## LaVO4 (lanthanum vanadate) [No. 88]
r²SCAN results
B/G: 2.82
longitudinal sound velocity: 6.17 km/s
transverse sound velocity: 3.03 km/s
vm: 3.40 km/s
T_Debye: 426 K
minimum lattice thermal conductivity κ_min: 1.2 W/(m·K)

## SrAu2InGa [No. 129]
r²SCAN results
N_4d(EF) of Sr in states/(eV·Sr atom): 0.50
N_5d(EF) of Au in states/(eV·Au atom): 0.087
N_5s(EF) of In in states/(eV·In atom): 0.060
N_5p(EF) of In in states/(eV·In atom): 0.62
N_4s(EF) of Ga in states/(eV·Ga atom): 0.056
N_4p(EF) of Ga in states/(eV·Ga atom): 0.48

## YTa3C4 [No. 65]
r²SCAN results
plasma energy ħω_p: 5.47 eV
r.m.s. Fermi speed: 7.05 ×10⁵ m/s
ρ0λ product: 12.2 ×10⁻¹⁶ Ω m²
smallest principal plasma frequency: 5.12 eV
largest intraband plasma frequency: 5.72 eV
product of resistivity and electron mean free path along the most favourable axis: 11.4 ×10⁻¹⁶ Ω m²

## Zr3Co2Si7 [No. 10]
r²SCAN results
free-carrier plasma energy without interband screening: 2.99 eV
lowest principal unscreened plasma frequency: 2.07 eV
lowest-energy plasmon: 18.86 eV
−ε1/ε2 at 633 nm: 0.06
solar-weighted absorptance of an optically thick sample: 40 %
fraction of daylight transmitted by a 10-nm-thick film: 20 %

## Hf4C2S [R-3m]
r²SCAN results
Bader partial charge averaged over Hf sites: 1.48 e
Bader partial charge averaged over C sites: -2.26 e
Bader partial charge averaged over S sites: -1.39 e

## Mg4Al5 [No. 194]
r²SCAN results
color coordinate L*: 91
a* value: 0.00
b*: 2
colour coordinate C* (CIELAB): 2

## Ca3AuN [No. 62]
r²SCAN results
free-carrier plasma energy without interband screening: 3.10 eV
lowest principal unscreened plasma frequency: 2.97 eV
lowest-energy plasmon: 10.02 eV
solar-weighted absorptance of an optically thick sample: 54 %
fraction of daylight transmitted by a 10-nm-thick film: 75 %
energy width ΔE of the hyperbolic window: 0.00 eV

## YFeO4 [No. 141]
r2SCAN+U results
convex hull distance ΔE_hull: 204 meV per atom
mass per unit volume: 4.38 g/cc

## Y3Pd3InAl2 [Amm2]
r²SCAN results
per-atom electron population of the occupied In(5p) states: 2.3
normalized first moment of the occupied In 5p projected density of states about EF: -2.47 eV
per-atom electron population of the occupied Al(3p) states: 2.3
normalized first moment of the occupied Al 3p projected density of states about EF: -2.53 eV

## SrAu3Zn2 [No. 63]
r²SCAN results
main component Vzz of the EFG tensor at Sr: 3.81 ×10²¹ V/m²
electric field gradient asymmetry η at the strontium nucleus: 0.26
abs(CQ) for Sr: 28.1 MHz
highest pure quadrupole resonance frequency of strontium: 4.65 MHz
main component Vzz of the EFG tensor at Zn: -2.68 ×10²¹ V/m²
electric field gradient asymmetry η at the zinc nucleus: 0.14

## RbKBeI4 [No. 11]
r2SCAN+rVV10 results
abs(CQ) for K: 1.33 MHz
highest pure quadrupole resonance frequency of potassium: 0.718 MHz
main component Vzz of the EFG tensor at Be: 0.044 ×10²¹ V/m²
electric field gradient asymmetry η at the beryllium nucleus: 0.64
abs(CQ) for Be: 0.056 MHz
highest pure quadrupole resonance frequency of beryllium: 0.030 MHz

## Mg4ReN5 [No. 79]
r²SCAN results
mh* (ab plane): 1.5 mₑ
c-axis hole mass mh,c: 4.2 mₑ